Calculated properties

BSE on r2SCAN run on barium zirconium fluoride Ba2ZrF8 (space group Pnma) finished: F K-edge linear dichroism = 1.14 Mb, E_CBM − E_peak for the first F K-edge XANES peak (BSE) = 3.4 eV
BSE on r2SCAN run on GaSO3Cl2F (space group Cm) finished: F K-edge linear dichroism = 9.14 Mb, E_CBM − E_peak for the first F K-edge XANES peak (BSE) = 4.0 eV
BSE on r2SCAN run on NF3 (space group P-3) finished: F K-edge linear dichroism = 2.97 Mb, E_CBM − E_peak for the first F K-edge XANES peak (BSE) = 8.6 eV